First-principles data

ScSe5 (Cmcm, no. 63), bismuth at the selenium position (Bi_Se) (3-fold site), substituted fraction x = 1/30 by TASK (remark: doubtful) -> density of electronic states g(E) within roughly 0.4 eV on either side of the Fermi level 0.177 states/eV per atom
TiNb3CN3 (Pm-3m, no. 221), silicon at the carbon position (Si_C), substituted fraction x = 1/4 by AM05 -> density of electronic states g(E) within roughly 0.4 eV on either side of the Fermi level 0.452 states/eV per atom
WV2IrO8 (Imm2, no. 44), molybdenum at the vanadium position (Mo_V) (site 2 of 2), substituted fraction x = 1/6 by HSE12s -> density of electronic states g(E) within roughly 0.4 eV on either side of the Fermi level 0.000 states/eV per atom, total magnetization of the cell 8 Bohr magnetons, largest local magnetic moment (spin contribution) 1.664 Bohr magnetons
MgTaRu2 (Fm-3m, no. 225), neutral magnesium on the ruthenium site (Mg_Ru), 32-site supercell by PBEsol -> density of electronic states g(E) within roughly 0.4 eV on either side of the Fermi level 0.598 states/eV per atom
Pt2Ge (I4/mmm, no. 139), antimony at the germanium position (Sb_Ge), substituted fraction x = 1/8 by r²SCAN+SOC -> density of electronic states g(E) within roughly 0.4 eV on either side of the Fermi level 0.275 states/eV per atom
Hf4Nb2TiC7 (Imm2), V substituting for Nb (site 1 of 2), 1 in 4 by HSE06 -> density of electronic states g(E) within roughly 0.4 eV on either side of the Fermi level 0.200 states/eV per atom
Ca2LaFe3O9 (P-3m1, no. 164) by vdW-DF-C09 -> density of electronic states g(E) within roughly 0.4 eV on either side of the Fermi level 0.322 states/eV per atom, spin polarization ratio near the Fermi energy -50.72 %, largest local magnetic moment (spin contribution) 2.676 Bohr magnetons
WCu4 (Pm), neutral Cu vacancy (next to 8 Cu and 2 W), 30-atom cell by HSEsol -> density of electronic states g(E) within roughly 0.4 eV on either side of the Fermi level 0.394 states/eV per atom
Nb2V3Fe (R-3m, no. 166) by LDA (VWN) -> density of electronic states g(E) within roughly 0.4 eV on either side of the Fermi level 1.095 states/eV per atom
V5S4 (I4/m, no. 87), ruthenium at the vanadium position (Ru_V) (7-fold site), 10% Ru substitution by r2SCAN -> density of electronic states g(E) within roughly 0.4 eV on either side of the Fermi level 0.618 states/eV per atom
TiNb3S8 (P-3m1, no. 164) by optPBE-vdW -> density of electronic states g(E) within roughly 0.4 eV on either side of the Fermi level 0.533 states/eV per atom, formation energy referenced to the P-3m1 phases of TiS2 and NbS2 0.188 meV per atom
Sc3Cu2Ga9 (Immm, no. 71), yttrium at the scandium position (Y_Sc) (next to 12 Ga), 16.7% Y substitution by HISS -> density of electronic states g(E) within roughly 0.4 eV on either side of the Fermi level 0.275 states/eV per atom
SrNiAl2 (Cmcm), Tl substituting for Al, 1 in 16 by r²SCAN+rVV10 -> density of electronic states g(E) within roughly 0.4 eV on either side of the Fermi level 0.481 states/eV per atom
Zr2Pd2Ag2InAl (P-4m2) by r²SCAN+rVV10 -> density of electronic states g(E) within roughly 0.4 eV on either side of the Fermi level 0.394 states/eV per atom
Y2CoAl (P4/mmm, no. 123) by r2SCAN -> density of electronic states g(E) within roughly 0.4 eV on either side of the Fermi level 0.479 states/eV per atom, spin polarization ratio near the Fermi energy 16.13 %, largest local magnetic moment (spin contribution) 1.567 Bohr magnetons
Ge5Si5C2 (P1, no. 1) by SOGGA -> density of electronic states g(E) within roughly 0.4 eV on either side of the Fermi level 0.159 states/eV per atom
Y4AgZn (P4/mmm, no. 123), neutral yttrium on the zinc site (Y_Zn), 24-site supercell by r²SCAN+SOC -> density of electronic states g(E) within roughly 0.4 eV on either side of the Fermi level 1.172 states/eV per atom
SrAg3Se3 (R-3, no. 148), bismuth at the silver position (Bi_Ag), substituted fraction x = 1/12 by r2SCAN -> density of electronic states g(E) within roughly 0.4 eV on either side of the Fermi level 0.448 states/eV per atom
V2P (Pnma) by PBEsol -> density of electronic states g(E) within roughly 0.4 eV on either side of the Fermi level 0.814 states/eV per atom
ScMnFeB2 (I-4m2, no. 119) by HSE06 -> density of electronic states g(E) within roughly 0.4 eV on either side of the Fermi level 0.359 states/eV per atom, spin polarization ratio near the Fermi energy -12.56 %, largest local magnetic moment (spin contribution) 2.700 Bohr magnetons
Cr3B2 (P4/mbm, no. 127), neutral chromium on the boron site (Cr_B), 30-site supercell by r2SCAN -> density of electronic states g(E) within roughly 0.4 eV on either side of the Fermi level 0.675 states/eV per atom
LaZnAl2Si (I4mm) by TPSS -> density of electronic states g(E) within roughly 0.4 eV on either side of the Fermi level 0.447 states/eV per atom
AuAgSb (F-43m, no. 216) by r2SCAN -> density of electronic states g(E) within roughly 0.4 eV on either side of the Fermi level 0.325 states/eV per atom
Ba2Cu3O4Br2 (Fmmm, no. 69), gallium at the copper position (Ga_Cu) (site 1 of 2), substituted fraction x = 1/9 by vdW-DF-C09 -> density of electronic states g(E) within roughly 0.4 eV on either side of the Fermi level 0.246 states/eV per atom, total magnetization of the cell 0.000 Bohr magnetons, largest local magnetic moment (spin contribution) 0.001 Bohr magnetons
RhPdCuIn (F-43m, no. 216) by HSE03 -> density of electronic states g(E) within roughly 0.4 eV on either side of the Fermi level 0.211 states/eV per atom, G_Hill 60.59 GPa, E_Hill 161.4 GPa, elastic stiffness c11 205.4 GPa, elastic stiffness c12 137.3 GPa, elastic stiffness c44 89.06 GPa
Hf3TiIr2Al16 (I4mm, no. 107) by TM -> density of electronic states g(E) within roughly 0.4 eV on either side of the Fermi level 0.394 states/eV per atom
Nb2BGe (P63/mmc, no. 194), silicon at the germanium position (Si_Ge), substituted fraction x = 1/8 by PBEsol -> density of electronic states g(E) within roughly 0.4 eV on either side of the Fermi level 0.438 states/eV per atom
6R-TaS2 (R3m), Pb substituting for Ta (site 2 of 2), 1 in 8 by LDA -> density of electronic states g(E) within roughly 0.4 eV on either side of the Fermi level 0.450 states/eV per atom
Hf3Pb (P63/mmc, no. 194) by r2SCAN -> density of electronic states g(E) within roughly 0.4 eV on either side of the Fermi level 0.825 states/eV per atom
ZrTi5C6 (P-3m1, no. 164), neutral titanium vacancy (V_Ti) (site 3 of 3), 48-site supercell by LDA (remark: doubtful: the cell's symmetry or starting geometry may have kept it from a lower structure) -> density of electronic states g(E) within roughly 0.4 eV on either side of the Fermi level 0.247 states/eV per atom
HfTi3Ta4Si4 (Amm2, no. 38) by SG4 -> density of electronic states g(E) within roughly 0.4 eV on either side of the Fermi level 0.563 states/eV per atom, formation energy referenced to the I4/mmm phases of TiTaSi and HfTaSi 9.662 meV per atom
CaMg6Y (P-6m2), neutral Mg vacancy (site 2 of 2), 48-atom cell by r2SCAN -> density of electronic states g(E) within roughly 0.4 eV on either side of the Fermi level 0.650 states/eV per atom